DFT results

At the BLYP level, MoN2 (molybdenum dinitride) [Fd-3m] shows a calculated bandgap of 0.2 eV.
At the HSE06 level, BiKLi2 [Pmmn] shows a cell volume per atom of 29 Å³/atom.